Computed values

Compound; Symmetry; Case; Functional; Remark; Result
a-In–Ga–Zn–O with cation ratio In:Ga:Zn = 4:1:1; -; "19 O atoms (those within 4 Å of the defect) at an O vacancy holding one H (charge -1; as H on metal; the missing O was bonded to 3 In and 1 Zn; nearest metals Ga at 1.7 Å, In at 1.7 Å, In at 2.5 Å, In at 2.9 Å and Zn at 3.2 Å)"; r2SCAN meta-GGA; "not checked against measurements; a learned potential made the glass; metals trap two of the electrons, and in HSE06 such forms are almost never as stable as charge +1; without the cell's charged background, about 0.2 eV higher per unit of positive charge"; mean initial-state ΔE_B(O 1s) relative to the same atoms with no defect -0.06 eV
Ge(001)–Al2O3 interface; -; "Al atom (bonded to 5 O at 1.77 to 2.10 Å; 2.0 Å into the amorphous Al2O3 from the interface) in a stack"; HSE06 hybrid DFT; one small model of the interface; Al IAO charge (ground state) 1.33 e
dissociation of SiIOC(CH3)(CHC(CH3)(O))* into acac* and SiI* on Si-terminated PtSi(011) (b < a < c setting); -; acac: acetylacetonate; rev-vdW-DF2; "this method missed its lab check; a much lower path may exist"; forward barrier E_a,fwd, referenced to the adsorbed reactant 1.58 eV
gas-phase dissociation SiI(OMe)2⁺ → Si(OMe)2⁺ + I; -; -; ωB97M-V//ωB97X-D3(BJ); not checked against measurements; reaction energy for dissociation at 0 K 3.25 eV
TaN; Fm-3m; randomly placed Al atoms on Ta sites, 2.9 per 100 lattice sites, or 6% of the Ta sites; DFT (PBEsol); "the perfect host distorts too; part may come from the host's own distortion"; "root-mean-square displacement of atoms from their ideal lattice positions 0.16 Å; largest principal strain against the perfect crystal at equal volume (in any cell, uncertain by up to 2 points) 2.1 %"
carbon-depositing step CCCCC* → CCCC* + C* on the (321) face of molybdenum; -; -; rev-vdW-DF2; this method missed its lab check; forward barrier E_a,fwd, referenced to the adsorbed reactant 0.73 eV
the reaction AlF2* → AlF* + F* on Al/Rh-terminated RhAl(110); -; -; RPBE//rev-vdW-DF2; this method puts whole depositions too far uphill; ΔE_r (each adsorbed species calculated separately) 0.60 eV
gas-phase reaction GeH3(OSiMe3) → GeH2 + SiMe3(OH); -; -; ωB97M(2)//PBE0-D3(BJ); not checked against measurements; ΔH^‡(298 K), single step 247.3 kJ/mol
Au single atom + V_S(top) in free-standing 1T-ZrS2 monolayer; -; adsorption minimum, atom coming from beneath the sheet; r2SCAN+rVV10; this method missed its lab check; z coordinate relative to the sheet's mid-plane -1.23 Å
a-HfO2/a-SiO2 stack; -; "interstitial H (charge +1; 4.6 Å into the amorphous HfO2 from the interface; nearest its centre are H at 0.0 Å, O at 1.0 Å and O at 2.1 Å) in a stack"; PBEsol on HSE06 geometries; "atoms' shifts narrowly missed their lab check; one small model of the interface"; "defect-induced initial-state O 1s core-level shift for one atom 3.3 Å from the defect center 0.19 eV; defect-induced initial-state O 1s core-level shift for one atom 3.4 Å from the defect center 0.08 eV; defect-induced initial-state O 1s core-level shift for one atom 3.5 Å from the defect center 0.32 eV"
O vacancy in the vicinity of the a-Al2O3/a-HfO2 interface; -; a-HfO2 side, 1.7 Å from interface 2, local coordination 1 Al + 2 Hf; HSE06 hybrid DFT; one site in one model; "M_tot (spin) for charge state +2 0.00 μB; shortest interatomic distance across the vacant site, Al-Hf, for charge state q = +2 3.34 Å"
reaction Ni(iPr-dad)2(g) + 1/2 Si2Cl6(g) + 3/2 H2(g) → NiSi(s) + 4 CH3C(CH2)NH2(g) + 2 C2H2(g) + 3 HCl(g); -; iPr-dad: 1,4-diisopropyl-1,4-diazabutadiene; ωB97M(2) with measured sublimation enthalpies and rev-vdW-DF2's formation energy of the solid; the same calculation in ωB97M-V missed its lab check; ΔH_r at 298 K 6.63 eV
amorphous In-Ga-Zn oxide (In:Ga:Zn = 2:2:1); -; O atom (bonded to 2 Ga and 2 Zn at 1.92 to 2.13 Å), defect-free, quenched sample 6; r2SCAN meta-GGA; "such values missed their lab check; a learned potential made the glass"; "NQCC C_Q for ¹⁷O -3.30 MHz; asymmetry parameter of the nuclear quadrupole interaction 0.76"
second intermediate in the aqueous oxidation of the Ge-Ge bond of GeF3-GeH3 (a cluster model of germanium) by peracetic acid; -; "3 further explicit waters, etchant at 1 mol/L, multistep oxidation; at this point: with the bond broken and nothing in its place"; B3LYP-D4/C-PCM; -; Ge–Ge distance to the leaving group 6.882 Å
InGaZnO4; P2/m; Hf on In's site next to a vacancy of Zn, Ga and Zn ordered in rows, charge 0, spin 1/2, on the In site with 6 O at a mean 2.19 Å, about C1 symmetry, nucleus: Ga with 5 O at 1.87 to 2.18 Å, 1.89 Å from the atom with the most spin; PBEsol on HSE06 geometries; "this charge is never the stable one; the isotropic part lacks core polarization"; "isotropic hf interaction constant a of ⁶⁹Ga -83.7 MHz; Ga-69 dipolar hyperfine constant A_dip (A∥ = A_iso + 2A_dip) -1.09 MHz"
copper–lanthanum neutral-atom pair in isolation; -; lowest-energy electronic solution found, vs. two non-interacting atoms; scalar-relativistic MP2; "not checked against measurements; less sure, as one determinant describes the pair poorly"; "pair potential V(r) at r = 1.2 Å 60.27 eV; pair potential V(r) at r = 1.3 Å 38.12 eV; pair potential V(r) at r = 1.4 Å 23.85 eV; pair potential V(r) at r = 1.5 Å 14.63 eV; pair potential V(r) at r = 1.6 Å 8.757 eV; pair potential V(r) at r = 1.8 Å 2.815 eV"
a-Al2O3 slab with 7.2 surface OH per nm²; -; "reaction [C4H9O3P]H* + Hf(NMe2)4 → [C4H9O3P]Hf(NMe2)3* + HNMe2 (Hf(NMe2)4 = tetrakis(dimethylamido)hafnium) at a full inhibitor layer of butylphosphonic acid (bound by BuPO3H2 + OH* → PC4H10O3* + H2O; 5.4 per nm²), less one molecule per cell,, 1.11 nm² supercell"; ωB97M-V//r2SCAN+rVV10; "not checked against measurements; one patch of a glass that a learned potential made; the reference layer relaxed to a lower form; the slab has a lower form"; "ΔE, separated reactants → adsorbed products -2.47 eV; ΔE, separated reactants → separated products -2.11 eV"
wurtzite GaN with Li on 2.08% of the cation sites and Si on 4.17% of the cation sites; -; stress-free, one quasi-random Ga45Si2LiN48 cell; HSE06 hybrid DFT; not checked against measurements; "static relative permittivity ε_r normal to c at constant strain 9.33; static k value along c at fixed strain 10.38"
a-SiO2 slab with 4.1 surface OH per nm²; -; "reaction O-[C3H9Si]* + TaCl5 → O-TaCl4* + [C3H9Si]Cl at a full inhibitor layer of (dimethylamino)trimethylsilane (bound by SiMe3(NMe2) + H* → SiC3H9* + C2H7N; 2.8 per nm²), less one molecule per cell,, 1.45 nm² supercell"; r2SCAN+rVV10; "not checked against measurements; one patch of a glass that a learned potential made; the slab has a lower form"; "ΔE_TS (vs. separated reactants) 0.92 eV; E_TS − E_IS, with the adsorbed state as initial state (IS) 1.77 eV; ΔE, separated reactants → adsorbed products -0.22 eV; ΔE, separated reactants → separated products -0.48 eV"
monoclinic HfO2; P21/c; N on O's site, threefold O site, charge -1, no free-carrier scattering, 1e20 defects/cm³, averaged over directions; PBEsol (partly with r2SCAN force constants) + T-matrix and Boltzmann transport; "the same calculation in r2SCAN missed its lab check on dopants that give free carriers; the defect's scattering is probably a little low; the host's anharmonic force constants fit less well than usual"; lattice thermal conductivity κ_L at room temperature including only the force-constant perturbation of the defect 12.8 W m⁻¹ K⁻¹
adsorbate-free Si(001)-(2×1); -; "reaction SbH3(g) → SbH2* + H* (dissociative adsorption; SbH2 goes to the Si atom and H to the Ge atom) at the two atoms of one dimer (bare Si and bare Ge), 2.36 nm² surface cell"; transition-state theory on r2SCAN+rVV10; "this method missed its lab check on barriers; a lower path may exist"; common logarithm of the rate constant in s⁻¹ for the adsorbed reactant to cross the barrier at 1000 °C 10.1
Mo(cyclo[CCHCHCHCH])Cp adsorbed on Si-terminated Mo3Si(110); -; -; rev-vdW-DF2; -; "q_Bader(ads) -0.43 e; adsorption-induced work function change at a coverage of one adsorbate per 2.03 nm² -0.52 eV; highest harmonic vibrational frequency of the adsorbate 3155 cm-1"
gaseous Ni(C4H11NO)(acac)2 (C4H11NO has SMILES CN(C)CCO); -; from the crystal with space group P-1, 2 formula units per primitive cell; r2SCAN on an unrelaxed geometry taken from a crystal; -; energy of the S = 0 state relative to the S = 1 state 175 kJ/mol
self-trapped holes (a peroxide at charge +2) in amorphous In-Zn oxide (In:Zn = 1:1); -; on atoms within a few Å of an O site at the top of the valence band, originally bonded to Zn at 1.97 Å, Zn at 2.05 Å, In at 2.15 Å, In at 2.19 Å, Fermi level at the conduction band minimum, against the perfect film; HISS; "a learned potential made the glass; not checked against measurements, and a related check on crystals missed; one site in one model; includes a lasting rearrangement of the glass"; formation energy of the defect in the +2 charge state 2.87 eV
hydroxylated m-ZrO2(-111) surface (4.5 bridging OH/nm²); -; "reaction O-H* + HfCl4 → O-HfCl3* + HCl at a full inhibitor layer of butanethiol (bound by BuSH + OH* → C4H9S* + H2O; 3.0 per nm²), less one molecule per cell,, 1.33 nm² supercell"; optB88-vdW//r2SCAN+rVV10; "not checked against measurements; from a constrained structure, not a true saddle; the products lie above the transition state"; "ΔE_TS (vs. separated reactants) -1.77 eV; TS energy on the inhibited surface relative to that on the uninhibited surface, each at its best site 0.34 eV"
CoI on Co/Si-terminated CoSi(100); -; -; optB88-vdW//rev-vdW-DF2; the same calculation in rev-vdW-DF2 missed its lab check; formation energy E_f with respect to solid cobalt and gaseous HI and H2 -1.29 eV
a-In–Ga–Zn–O with cation ratio In:Ga:Zn = 1:1:2; -; "O atom (bonded to 1 Ga and 3 Zn; 3.68 Å from the defect) at an O vacancy holding two H (charge 0; as two H on metals; the missing O was bonded to 1 In, 1 Ga and 2 Zn; nearest metals In at 1.9 Å, Zn at 2.4 Å, Zn at 2.4 Å, Ga at 2.7 Å and Zn at 3.4 Å)"; LAK on r2SCAN geometries; "such values missed their lab check; a learned potential made the glass; includes a lasting rearrangement of the glass"; NQCC C_Q for ¹⁷O -2.11 MHz
6-atom titanium cluster supported on bare β-Mo2N(001); -; lowest-energy 3D or upright configuration; DFT (PBEsol); -; "minimum Ti–Ti distance within the cluster 2.43 Å; min. distance to a surface nitrogen atom 1.95 Å; cluster net charge from Bader analysis 3.21 e; μ_spin(cluster), Hirshfeld 0.0 μB; cluster/support interaction energy with the isolated cluster kept at its adsorbed geometry (positive for attraction) 18.48 eV"
initially bare W(110), after adsorbing 28.3 O per nm²; -; reaction 1/2 O2(g) → O(surface), 0.85 nm² cell; RPBE//r2SCAN+rVV10; "r2SCAN+rVV10 missed its lab check; a rebuilt layer, which a real surface needn't reach"; "mean energy change of the reaction on going from zero to this coverage -2.90 eV; incremental reaction energy, averaged from 21.2 per nm² up to this coverage -2.58 eV"
amorphous Ga2O3; -; "O atom (bonded to 4 Ga; 2.91 Å from the defect) at interstitial H (charge +1; as a hydroxyl; nearest metals Ga at 2.3 Å, Ga at 2.6 Å, Ga at 2.7 Å, Ga at 2.8 Å and Ga at 2.9 Å)"; r2SCAN meta-GGA; "such values missed their lab check; a learned potential made the glass; includes a lasting rearrangement of the glass"; "NQCC C_Q for ¹⁷O 1.99 MHz; asymmetry parameter of the nuclear quadrupole interaction 0.78"
C–H activation step C5H6(a) → C5H5(a) + H(a) on rhodium (211); -; -; rev-vdW-DF2; this method missed its lab check; "forward barrier E_a,fwd, referenced to the adsorbed reactant 0.56 eV; energy of the activated complex relative to the reactant in the gas phase -2.22 eV"
V_O–N complex near the a-Al2O3/a-InGa3Zn2O8 interface; -; depth in a-Al2O3 = 0.4 Å, relative to interface 2; HSE06 hybrid DFT; one site in one model; "M_tot (spin) for charge state +3 2 μB; nearest-neighbor distance of the N atom, to O, charge state +3 1.22 Å; intrinsic atomic orbital (IAO) partial charge of N in charge state +3 -0.14 e; largest Hirshfeld-projected spin on any one atom, an N atom, charge state +3 1.00 μB"